Simulation summary

HSE06 predicts that Ba3AlO5 (I4/mcm) has a calculated VBM–CBM gap of 0.22 eV. GW (G0W0@r2SCAN) predicts that MgCd2O3 (Cmc21) has a calculated VBM–CBM gap of 2.67 eV.